First-principles data

| Compound | Case | Theory | Remark | Result |
|---|---|---|---|---|
| substitutional C on the Si site near the SiO2/4H-SiC(1-100) interface | 0.3 Å into 4H-SiC from interface 2, site bonded to 3 C + 1 O | HISS | one site in one model; the same calculation in HSE06 missed its lab check | Hubbard U of the defect level, U_eff, with q = 0 as the middle charge state 3.35 eV; Hubbard U of the defect level, U_eff, with q = -1 as the middle charge state 0.09 eV |
| O vacancy near the SiO2/strained-Si0.75Ge0.25(110) interface, strain set by Si | layer: amorphous SiO2, distance from interface 1: 2.4 Å, bonded atoms: 2 Si | r2SCAN | one site in one model; not converged with the cell's size; the same calculation in HSE06 missed its lab check | Hubbard U of the defect level, U_eff, with q = +1 as the middle charge state -2.66 eV |